Calculated properties

Q: What does optB88-vdW//PBE0-D3(BJ) give for the gas-phase reaction Al(C2H5)2(MeCp) → Al(C2H5)(MeCp) + C2H5 (remark: not checked against measurements)?
A: The reaction enthalpy at 298 K is 276.7 kJ/mol.

Task: estimate the ωB97M-V//ωB97X-D3(BJ) result for the electron-induced dipolar dissociation of gaseous MoF₅Cl into F⁻ and MoF₄Cl⁺ (remark: not checked against measurements).
Answer: thermochemical threshold energy at 0 K 9.81 eV

Task: estimate the HISS result for a-Al₂O₃/a-InGa₃Zn₂O₈ interface with a nearby oxygen vacancy (2.4 Å into the amorphous InGa3Zn2O8 from interface 1, at a site bonded to 2 Ga + 2 Zn) (remark: one site in one model; a metastable level in HSE06; the glass itself may hold the carrier; includes a wider rearrangement of the stack; not converged with the cell's size; a lower structure may be missing; the same calculation in HSE06 missed its lab check).
Answer: transition level above valence band of amorphous InGa3Zn2O8 (+2/+1) 3.36 eV

Q: What does r²SCAN give for a Zn atom (bonded to 4 O; 3.88 Å from the defect) at interstitial H (charge +1; as a hydroxyl; nearest metals Ga at 2.2 Å, Zn at 2.3 Å, Zn at 2.4 Å, In at 3.1 Å and Ga at 3.1 Å) in amorphous InGaZnO4 of low density (4.75 g/cm³) (remark: not checked against measurements; a learned potential made the glass; includes a lasting rearrangement of the glass; without the cell's charged background, about 0.2 eV higher per unit of positive charge; with the core hole its sign may differ)?
A: The initial-state Zn 1s binding-energy shift (relative to its element's mean in the defect-free film) is 0.17 eV and the initial-state Zn 1s binding-energy shift (relative to the same atom without the defect) is 0.05 eV.

Q: What does GGA-PBEsol give for ZrO₂ in the tetragonal P42/nmc phase (clamped to the polar phase's (101) plane at +2% biaxial strain, in its own lowest orientation) (remark: not checked against measurements)?
A: The mean optical permittivity is 5.54.

Task: estimate the ωB97M-V//r2SCAN+rVV10 result for the reaction O-H* + Mo(NMe2)4 → O-Mo(NMe2)3* + HNMe2 (Mo(NMe2)4 = tetrakis(dimethylamido)molybdenum) at a full inhibitor layer of (dimethylamino)trimethylsilane (bound by SiMe3(NMe2) + H* → SiC3H9* + C2H7N; 2.8 per nm²) on amorphous SiO₂ with 4.1 OH/nm² (1.45 nm² cell) (remark: not checked against measurements; one patch of a glass that a learned potential made; the slab has a lower form).
Answer: reaction energy (from the separated reactants to the adsorbed products) 0.74 eV and reaction energy (from the separated reactants to the separated products) 0.40 eV

Q: What does scalar-relativistic r2SCAN give for an isolated pair of neutral Li and Pb atoms (lowest electronic state found, spin-unrestricted)?
A: The net number of unpaired spins (0.4 Å apart) is 1, the net number of unpaired spins (0.45 Å apart) is 1, the net number of unpaired spins (0.5 Å apart) is 1, the net number of unpaired spins (0.6 Å apart) is 1, the net number of unpaired spins (0.7 Å apart) is 1 and the net number of unpaired spins (0.8 Å apart) is 1.

Task: estimate the ωB97M-V/SMD//B3LYP-D4 with 12 explicit outer waters result for the uncharged aqueous species [Cu(C₃H₅NO₂S)(H₂O)₃] (square pyramidal, doublet, ligand bound by 1 amine N and 1 thiol S; ligand, in any protonation state: L-cysteinate).
Answer: total intrinsic atomic orbital charge on the outer waters -0.05 e